Simulation summary

r2SCAN meta-GGA run on wurtzite-structure GaN containing 8.33 at.% calcium and 8.33 at.% hafnium relative to total cations, biaxially strained (+2%) (0001) film, single Ga40Ca4Hf4N48 SQS, coherent polarization reversal through the layered hexagonal phase (remark: the same calculation in r2SCAN+rVV10 missed its lab check; real films switch at far lower fields) finished: intrinsic switching field from the maximum slope of the energy path, forward = 28.7 MV/cm, intrinsic switching field from the maximum slope of the energy path, backward = 27.8 MV/cm
LAK on r2SCAN geometries run on amorphous oxide with a metal composition of In:Ga:Zn = 1:4:1, O atom (bonded to 2 Ga and 2 Zn at 1.93 to 2.15 Å), defect-free, melt-quenched sample 5 (remark: such values missed their lab check; a learned potential made the glass) finished: ¹⁷O quadrupole coupling constant (C_Q) = -2.00 MHz
PBE0-D3(BJ)/SMD//B3LYP-D4 run on aqueous Ti(OH)3-OTi(OH)3 + H3PO4 reaction (Ti–O cleavage, TiO2 cluster model), no additional explicit waters, 1 M etchant, path with the incoming group binding the metal first (remark: this method missed its lab check; the change with temperature is unreliable; the metal has fewer neighbors than in many solids, so may react far more easily than its film; the metal may hold too few waters; ωB97M-V's barriers on metals are below measured ones; forms with a further bridge, which can be much lower, were left out) finished: log10 of the per-bond transition state theory rate in s⁻¹ at 80 °C in 1 M etchant = 3.6, log10 of the per-bond transition state theory rate in s⁻¹ at 160 °C in 1 M etchant = 5.1
PBEsol on r2SCAN geometries run on Y atom inserted into amorphous Ta50Si20N30, largest interstitial voids as initial sites, relaxed, arithmetic mean over sites (remark: not checked against measurements; a learned potential made the glass; an estimate, as the glass settled further at some sites) finished: dissolution energy relative to bulk Y = -0.70 eV
TASK run on Al vacancy near the SiO2/polar-Al0.25Ga0.75N interfaces, interface 1, metal-polar (0001) surface of Al0.25Ga0.75N adjoining SiO2: site 3.1 Å within Al0.25Ga0.75N, bonded to 4 N (remark: one site in one model; the defect moves or rebonds away from this site; not converged with the cell's size; a broken-symmetry spin state; the same calculation in HSE06 missed its lab check) finished: effective U for charge state +2 = -0.71 eV
r2SCAN on r2SCAN+rVV10 geometries run on hydrogenated amorphous carbon (a-C:H) with 36% H (modelled as C96H54), reaction C=C + HBr → C(Br)-CH of one molecule with one C=C bond, at one 1.34 Å bond picked as typical, with the attacked C bonded to 1 H and 2 C, and the double bond's other C to 3 C at angles of 114° and 123° to the bond (remark: barely checked against measurements; the glass is a bond-switching model; probably about 0.2 eV too low, to judge by coupled cluster on molecules; the highest of 2 saddles) finished: reaction barrier measured from the free molecule and the empty glass = 1.99 eV
PBEsol on rescaled r2SCAN geometries run on NiSi2 in Fm-3m, F trapped at a vacancy of Si (remark: not checked against measurements) finished: common logarithm of the vacancy content per matrix atom that puts half of the F in F–vacancy complexes at 100 °C = -13.4, common logarithm of the vacancy content per matrix atom that puts half of the F in F–vacancy complexes at 400 °C = -7.9, common logarithm of the vacancy content per matrix atom that puts half of the F in F–vacancy complexes at 800 °C = -5.4
r2SCAN meta-GGA run on non-crystalline Ga-Zn oxide of metal composition Ga:Zn = 1:5, O atom (bonded to 2 Ga and 1 Zn; 2.76 Å from the defect) at interstitial H (charge -1; as a hydroxyl; nearest metals Ga at 2.3 Å, Zn at 2.6 Å, Zn at 2.7 Å, Ga at 2.7 Å and Ga at 3.4 Å) (remark: not checked against measurements; a learned potential made the glass; metals trap two of the electrons, and in HSE06 such forms are almost never as stable as charge +1; without the cell's charged background, about 0.2 eV higher per unit of positive charge; with the core hole its sign may differ) finished: O 1s binding energy shift in the initial-state approximation, relative to the O mean in the pristine film = -0.19 eV, initial-state chemical shift of the O 1s XPS binding energy from the same atom's defect-free value = -0.07 eV
HSE06 on r2SCAN geometries run on SiC (carborundum) in No. 216, O_i at the C core of the Lomer edge dislocation, Burgers vector 1/2⟨110⟩, line along ⟨110⟩, glide plane (001), core structure: 5/7 ring, one defect per 12.3 Å of line (remark: not checked against measurements; the crystal between the cell's cores is strongly sheared) finished: stable q (core site, EF − EV = Eg/2) = 0.00 e, ground-state charge of the defect in bulk material away from the dislocation, EF at the middle of the band gap = 0.00 e
HSE06 hybrid DFT run on HfZrO4 (hafnium zirconate) in No. 7, Cr atom occupying a Hf lattice site, polar orthorhombic phase, Hf and Zr in alternate (001) planes, charge -1, spin 3/2, about C1 symmetry, nucleus: Cr with 6 O at 1.94 to 2.21 Å, part of the defect and with the most spin (remark: transition-metal guests' couplings missed their lab check; the orbital term is left out, and may be large) finished: isotropic component of the chromium-53 hyperfine tensor = 31.3 MHz, ⁵³Cr dipolar hyperfine coupling A_dip (A∥ = A_iso + 2A_dip) = 1.61 MHz
binary-encounter-Bethe (BEB) theory on G0W0 levels//ωB97X-D3(BJ) run on gaseous Si(NMe2)2, name: bis(dimethylamido)silicon (remark: not checked against measurements) finished: total electron-impact ionization cross section at 50 eV = 20.0 Å², total electron-impact ionization cross section at 70 eV = 20.9 Å², total electron-impact ionization cross section at 100 eV = 20.1 Å², total electron-impact ionization cross section at 200 eV = 15.7 Å², total electron-impact ionization cross section at 500 eV = 9.06 Å², total electron-impact ionization cross section at 1000 eV = 5.46 Å²
LAK with a full core hole on r2SCAN geometries run on amorphous oxide with a metal composition of In:Ga:Zn = 2:1:3, O atom (neighbours Zn at 1.87 Å (which has 3 O), In at 2.17 Å (6 O), In at 2.20 Å (5 O), In at 2.25 Å (5 O); 2.56 Å from the defect) at an O vacancy (charge +2; the missing O was bonded to 2 In, 1 Ga and 1 Zn; nearest metals In at 2.4 Å, In at 2.5 Å, Zn at 2.6 Å, Ga at 2.8 Å and Zn at 2.9 Å), 1 eV broadening applied, energy calibrant: measured ZnO peak (remark: not checked against measurements; a learned potential made the glass) finished: O K-edge XANES peak height (absolute cross section, peak 1 of 3) = 1.33 Mb, O K-edge XAS intensity at the top of peak 2 of 3 (as a cross section) = 0.58 Mb, maximum cross-section of the 3rd of 3 peaks in the O K-edge absorption spectrum = 0.51 Mb